DFT results

When the reaction Mg (adatom) + Ga (top layer) → Mg (top layer) + Ga (adatom) (an adatom's exchange into the top layer) on GaP(110) surface without adsorbates (1.25 nm² cell) is calculated with rev-vdW-DF2//r²SCAN+rVV10 (remark: not checked against measurements), the reaction energy (ΔE_rxn) is 0.21 eV and the E_rxn to the product, at the best site located is -0.36 eV.
We ran RPBE//rev-vdW-DF2 on *SiClOH → *OH + *SiCl on the Si-terminated (110) facet of Mo3Si (remark: not checked against measurements) and found that its ΔE_r (each adsorbed species calculated separately) is 0.05 eV.